| Formula | System | Functional | Remark | Result |
|---|---|---|---|---|
| tetragonal InPS$_{4}$(100) on a cubic ZrO$_{2}$(111) substrate | - | r²SCAN+rVV10 with HSE06 band edges | - | valence band offset (film relative to the substrate) 1.42 eV; conduction band offset (film relative to the substrate) -0.11 eV |
| amorphous Al$_{2}$Hf$_{2}$O$_{7}$ in contact with GaN | - | r²SCAN with hybrid band edges | a learned potential made the glass | valence band offset (semiconductor relative to the insulator) 1.132 eV |
| Ga in place of Ge or Si at the interface of Si0.5Ge0.5 on Si(110) | 0.6×10¹⁴ per cm² | DFT (r2SCAN) | the alloy is an ordered stand-in | E(impurity at interface) − E(impurity in bulk Si) -0.22 eV; segregation energy from bulk Si$_{0.5}$Ge$_{0.5}$ 0.03 eV |
| monoclinic ScAl$_{3}$N$_{4}$(010) grown on tetragonal MoO$_{2}$(101) | - | r²SCAN+rVV10 | this method missed its lab check | out-of-plane static dielectric constant of the film 9.16 |